DFT results

Within r2SCAN, Sr2InRhO6 (strontium indium rhodium oxide) (P2_1/c) is found to have a net magnetic moment μ of 0.00 Bohr magnetons per atom.
Ca2RhIrSb2 (Ibam) was studied in r2SCAN, where its d_NN(Rh–Sb) equals 2.68 Å, its d_NN(Ir–Sb) equals 2.70 Å and its d_NN(Ca–Ir) equals 3.11 Å.
La2Rh12Si7 (lanthanum rhodium silicide) (P-6) was studied in r2SCAN, where its absorption cross section per particle volume (C_abs/V) for a small sphere immersed in water, 400 to 700 nm equals 15 μm²/μm³ and its absorption cross section per particle volume (C_abs/V) for a small sphere immersed in water, 700 to 1350 nm equals 4.1 μm²/μm³.
intermetallic Mg4PdAu5 (C2/m) was studied in r2SCAN, where its average interband contribution to Im(ε) in the 800–2500 nm range equals 45.
intermetallic Y5Zn (C2/m) was studied in r2SCAN, where its average volume per atom equals 30.0 Å^3/atom.
Within r2SCAN+rVV10, RhBa8As3Cl4 (R-3m) is found to have an average volume per atom of 35.0 Å^3/atom.
Within r2SCAN+rVV10, BaMgGeS4 (P21/m) is found to have a ΔE(VB1–VB2) of 0.69 eV.
NaFeAs (sodium iron arsenide) (P4/nmm) was studied in r2SCAN, where its electron effective mass m* equals 2.10 mₑ.
intermetallic La2RuCuZn (P2_1/m) was studied in r2SCAN, where its absorption cross section per particle volume (C_abs/V) for a small sphere immersed in water, 400 to 700 nm equals 15 μm²/μm³ and its absorption cross section per particle volume (C_abs/V) for a small sphere immersed in water, 700 to 1350 nm equals 4.5 μm²/μm³.
Within r2SCAN, Zr2NiC (zirconium nickel carbide) (Cmcm) is found to have an average net Bader charge per Zr atom of 1.71 e, an average net Bader charge per Ni atom of -1.31 e and an average net Bader charge per C atom of -2.12 e.
Within r2SCAN, Nb3Cr3N (niobium chromium nitride) (Fd-3m) is found to have a Nb 4d orbital occupancy per atom of 4.0, a DOS-weighted average of E − E_F over occupied Nb 4d states of -2.61 eV, a Cr 3d orbital occupancy per atom of 5.1, a DOS-weighted average of E − E_F over occupied Cr 3d states of -2.08 eV, a N 2p orbital occupancy per atom of 4.0 and a DOS-weighted average of E − E_F over occupied N 2p states of -5.94 eV.
intermetallic SrRhBi (P2_1/c) was studied in HSE06, where its calculated band gap equals 0.00 eV.
Within r2SCAN, fergusonite TaTbO4 is found to have an average volume per atom of 12.4 Å^3/atom.
Within r2SCAN, intermetallic MnPd3Au (C2/c) is found to have a density of electronic states at ε_F of 0.37 per eV per atom.
Sr2Pb7O16 (strontium lead oxide) (R-3) was studied in r2SCAN, where its mean Bader atomic volume of strontium equals 16.9 Å³, its mean Bader atomic volume of lead equals 14.1 Å³ and its mean Bader atomic volume of oxygen equals 13.8 Å³.
Within r2SCAN, intermetallic NbGa (Cmcm) is found to have a G of 78.5 GPa, a Young's modulus (Y) of 204 GPa, a Poisson's ratio ν of 0.30, a mass per unit volume of 8.20 g/cc, a bulk modulus B of 168 GPa and a universal anisotropy factor A_U of 1.2.
KOH·4H2O (P2_1/c) was studied in r2SCAN+rVV10 shifted to the HSE06 gap, where its long-wavelength refractive index equals 1.45, its ε_inf equals 2.11, its index of refraction at 589 nm equals 1.46, its birefringence Δn at long wavelengths equals 0.025, its birefringence Δn at 589 nm equals 0.026 and its Abbe no. equals 79.
Sc4GeAs3 (Pm-3m) was studied in r2SCAN, where its ε″ (interband, 3 eV) equals 12 and its ε″ (interband, 5 eV) equals 6.8.
Within r2SCAN, Na3Mg2RhO6 (sodium magnesium rhodium oxide) (C2/m) is found to have a Neel temperature of 115 K, a T_ord (mean field) of 179 K, a Θ_CW of 152 K, an energy width of the spin-wave spectrum of 86 meV, a maximum magnon velocity v_max of 8.4 km/s and a lowest magnon propagation speed of 2.7 km/s.
Within HSE06, Ga4CdAs4S (R3m) is found to have a calculated smallest valence-to-conduction band separation at the same k-point of 1.24 eV, a calculated band gap with SOC of 1.13 eV and a calculated direct band gap with SOC of 1.13 eV.
Na2CdGe2S6 (Cc) was studied in r2SCAN, where its Cd 4d orbital occupancy per atom equals 10, its centre of gravity of the occupied Cd 4d states with respect to the top of the valence band equals -7.38 eV, its Ge 4s orbital occupancy per atom equals 1.2, its centre of gravity of the occupied Ge 4s states with respect to the top of the valence band equals -9.84 eV, its Ge 4p orbital occupancy per atom equals 2.2 and its S 3p orbital occupancy per atom equals 4.8.
Within r2SCAN, intermetallic ZrAuAl2 (Cmcm) is found to have a Zr 4d orbital occupancy per atom of 3.2, a DOS-weighted average of E − E_F over occupied Zr 4d states of -2.06 eV, an Au 5d orbital occupancy per atom of 9.5, a DOS-weighted average of E − E_F over occupied Au 5d states of -6.07 eV, an Al 3p orbital occupancy per atom of 2.4 and a DOS-weighted average of E − E_F over occupied Al 3p states of -3.57 eV.
HfCuGe (hafnium copper germanide) (Pnma) was studied in r2SCAN, where its real part ε_1 of the complex permittivity for 633 nm light equals 8.6 and its imaginary permittivity ε″ at 633 nm equals 19.
Y7NiSe5 (yttrium nickel selenide) (Cmcm) was studied in r2SCAN, where its Y 4d orbital occupancy per atom equals 2.1, its DOS-weighted average of E − E_F over occupied Y 4d states equals -2.90 eV, its Ni 3d orbital occupancy per atom equals 8.8, its DOS-weighted average of E − E_F over occupied Ni 3d states equals -1.80 eV, its Se 4p orbital occupancy per atom equals 4.6 and its DOS-weighted average of E − E_F over occupied Se 4p states equals -5.08 eV.
Sr3LaNi2O8 (strontium lanthanum nickel oxide) (Amm2) was studied in r2SCAN+U, where its La 5d orbital occupancy per atom equals 1.2, its DOS-weighted average of E − E_F over occupied La 5d states equals -2.50 eV, its La 4f orbital occupancy per atom equals 0.2, its DOS-weighted average of E − E_F over occupied La 4f states equals -1.73 eV, its Ni 3d orbital occupancy per atom equals 8.0 and its DOS-weighted average of E − E_F over occupied Ni 3d states equals -3.75 eV.
intermetallic V4Ru5Zn (P4/mmm) was studied in r2SCAN, where its average net Bader charge per V atom equals 1.15 e, its average net Bader charge per Ru atom equals -0.97 e and its average net Bader charge per Zn atom equals 0.25 e.
LaAcH6 (lanthanum actinium hydride) (R-3m) was studied in r2SCAN, where its electron effective mass in the ab plane equals 0.58 mₑ and its electron mass parallel to the c-axis equals 1.8 mₑ.
RbPbCuS2 (P2/c) was studied in r2SCAN+rVV10, where its calculated direct band gap with SOC equals 0.90 eV.
K2NiPuO6 (I4/mmm) was studied in r2SCAN+U, where its calculated band gap equals 0.23 eV.
La2IrPdAg (P4/nmm) was studied in r2SCAN, where its ΔE_f equals -0.65 eV/atom.
In2AuAgPd2Zr2 (P-4m2) was studied in r2SCAN, where its plasma frequency equals 4.38 eV, its Fermi velocity v_F (rms) equals 5.97 ×10⁵ m/s, its ρλ equals 16.0 ×10⁻¹⁶ Ω m², its lowest Drude plasma frequency equals 4.19 eV, its largest principal plasma frequency equals 4.47 eV and its ρλ product along the best axis equals 15.3 ×10⁻¹⁶ Ω m².
Within r2SCAN, intermetallic MgHfPdZn (F-43m) is found to have a Hf 5d orbital occupancy per atom of 3.6, a DOS-weighted average of E − E_F over occupied Hf 5d states of -2.09 eV, a Pd 4d orbital occupancy per atom of 9.3, a DOS-weighted average of E − E_F over occupied Pd 4d states of -3.60 eV, a Zn 3d orbital occupancy per atom of 9.9 and a DOS-weighted average of E − E_F over occupied Zn 3d states of -7.45 eV.